Computed values

According to r2SCAN, Mn2Ni3Ga3 [P6_3/mcm, No. 193] has a largest local moment of 3.45 Bohr magnetons, a magnetization of 0.00 T, a magnitude of the spin polarisation P at the Fermi energy of 0.0 % and an energy of the lowest non-ferromagnetic order relative to the ferromagnetic state of -131 meV per magnetic atom.
According to r2SCAN+D4, LiBH4 [Ama2] has a total magnetic moment per atom of 0.00 μ_B/atom.
According to r2SCAN, AuVS2 [R3m] has a total magnetic moment per atom of 0.00 μ_B/atom.
According to PBE, Ag2F9 [P321] has a total magnetic moment per atom of 0.09 μ_B/atom.